Calculated properties

1. orthorhombic C₂₆H₁₈N₄Ni [Cmc2₁], under an applied pressure of 1.5 GPa: r2SCAN+rVV10 longest C–neighbour distance in the first coordination sphere 1.430 Å, relative volume change -7.382 %
2. monoclinic Sn₄Si₉C [Cm], -0.8% [001] uniaxial strain: r²SCAN longest C–neighbour distance in the first coordination sphere 2.176 Å, average Poisson strain 0.161 %
3. monoclinic Nb₂Ta₂C₅ [Cm], +1.2% (001) biaxial strain: r²SCAN longest C–neighbour distance in the first coordination sphere 2.344 Å, out-of-plane strain ε⊥ for the (001) orientation -0.783 %
4. C12H4P2Se2 [P-1]: HSE06+D3 longest C–neighbour distance in the first coordination sphere 1.543 Å
5. C16H10HgN4O2 [P-1], at 3 GPa: r2SCAN+D3(BJ) longest C–neighbour distance in the first coordination sphere 1.450 Å, relative volume change -11.88 %
6. triclinic C₁₆H₄F₆P₂Se₂ [P1̄], under an applied pressure of 3 GPa: HSE06+D3 longest C–neighbour distance in the first coordination sphere 1.453 Å, relative volume change -14.69 %
7. C24H12B2N4S4 [P-1], at 2 GPa: r2SCAN+D3(BJ) longest C–neighbour distance in the first coordination sphere 1.430 Å, relative volume change -11.30 %
8. monoclinic carbon [C2/m], -1% [100] uniaxial strain: r²SCAN longest C–neighbour distance in the first coordination sphere 1.586 Å, average Poisson strain 0.062 %
9. triclinic C₁₀H₁₂O₈ [P1̄], under an applied pressure of 6 GPa: r2SCAN+D3(BJ) longest C–neighbour distance in the first coordination sphere 1.480 Å, relative volume change -19.09 %
10. orthorhombic dichromium carbide [Fddd], -3% (001) biaxial strain: r²SCAN longest C–neighbour distance in the first coordination sphere 2.158 Å, out-of-plane strain ε⊥ for the (001) orientation 2.252 %
11. monoclinic Cr₂Y₂C₃ [C2/m], -1% (001) biaxial strain: r²SCAN longest C–neighbour distance in the first coordination sphere 1.990 Å, out-of-plane strain ε⊥ for the (001) orientation 0.826 %
12. C32H16B2Co2O8 [P-1], +2.4% uniaxial strain along [100]: rVV10 (remark: doubtful: the result may have an error that comes from the set-up or the analysis) longest C–neighbour distance in the first coordination sphere 1.548 Å